Simulation summary

compound & symmetry & system & method & result \\
\hline
monoclinic Nd2PdAu2(001) surface & C2/m, No. 12 & - & r2SCAN & E_vac − EF 3.12 eV \\
Na5Ca2Al(PO4)4 & Cc & - & diffusion Monte Carlo on cohesion (with LDA's fixed nodes, against r2SCAN) & DMC correction to the cohesive energy 0.02 eV atom⁻¹ \\
Fe4CoSi & P4/mmm & - & r2SCAN & total magnetic moment per atom 0.00 Bohr magnetons per atom \\
monoclinic Al3BN4 & Cm, No. 8 & - & r2SCAN & volume per atom 9.3 Å³ per atom \\
orthorhombic Sr2Zn3Si & Fmmm, No. 69 & - & r2SCAN & bulk modulus K 45 GPa \\
BaPb2As2 & R-3m & - & rev-vdW-DF2 & enthalpy of formation -0.58 eV atom⁻¹ \\
tetragonal Ti2SnO6 & P42/mnm, No. 136 & - & r2SCAN+U+rVV10 & volume per atom 10.9 Å³ per atom \\
Y2Co3Al9 & Cmcm & - & r2SCAN & elastic shear modulus 85 GPa; elastic modulus (E) 206 GPa \\
orthorhombic K2CuP & Cmcm, No. 63 & - & HSE06 & theoretical Eg (direct) 1.99 eV \\
monoclinic Ba3Ca2Si2N6 & C2/c, No. 15 & - & r2SCAN & enthalpy of formation -1.23 eV atom⁻¹ \\
MnCoAl5 & Cmcm & - & r2SCAN & volumetric mass density 4.21 g/cm3; energy above the lowest-energy combination of other phases 14 meV atom⁻¹; atomization energy per atom 4.02 eV atom⁻¹; density of states at the Fermi level 0.31 per eV per atom \\
CaZrGeO5 & P-1 & (110) surface & r2SCAN & ionization potential 6.77 eV \\